First-principles data

Within r2SCAN meta-GGA, HoB2 (P6/mmm) (remark: doubtful) is found to have an average DOS within approximately ±0.2 eV of the Fermi level of 0.310 states/eV per atom and a spin polarization near E_F of -6.74 %. Cu₂Te (F-43m, no. 216) was studied in DFT (PBE), where its mean atomic volume equals 18.6 A^3/atom. CNb₃O₂ (P-3m1, no. 164) (cell parameters taken from Nb₃CN₂) was studied in DFT-LDA, where its average DOS within approximately ±0.4 eV of the Fermi level equals 0.569 states/eV per atom. Within DFT (PBE), Sn2HfSiO8 (Cmm2) (on the lattice of Sn2GeSiO8) is found to have a computed E_g (direct) of 2.812 eV. As₂Ga₃P (Pmm2, no. 25) (biaxial ε_∥ = +2%, (100) plane) was studied in DFT (PBEsol), where its computed E_g (direct) equals 0.437 eV. Within r2SCAN meta-GGA, PbFCl-type BaFI (under uniaxial strain of -2.25% in the [110] direction, other dimensions fixed) (remark: doubtful) is found to have a directional harmonic mean hole mass ⟨1/m_h*⟩⁻¹ of 0.977 mₑ. AsBi₃Zr₅ (P6₃/mcm, no. 193) was studied in MACE-MPA-0 (machine-learned potential), where its elastic stiffness coefficient c44 equals 64.67 GPa, its Hill-averaged Poisson ratio equals 0.258, its longitudinal wave velocity of the polycrystalline aggregate equals 4.511 km/s, its transverse sound velocity v_t of the polycrystalline aggregate equals 2.577 km/s and its Debye temperature from elastic wave velocities equals 302.6 K. Within HSE06 hybrid DFT, GeO₈SiZn₄ (I-4, no. 82) is found to have a computed E_g (direct) of 4.170 eV.